Computed values

Formula & Space group & Case & Method & Electron work function [eV] \\
\hline
Zr4TiIn3 & I4/mmm & (100) surface, 4.3 Å film & HSE03 & 3.79 \\
(101) Pd₂PtMg₃ surface & P4/mmm & slab thickness = 11.5 Å & vdW-DF-cx & 3.46 \\